Calculated properties

Task: estimate the Boltzmann equation in the hybrid HSE06 result for tetragonal SrGaN (P4/nmm) (temperature: 100).
Answer: average phonon linewidth as a percentage of frequency at 100 K from a BTE calculation at the HSE06 level 0.58 % and coherence fraction κC/κL at 100 K (HSE06, BTE) 0.38 %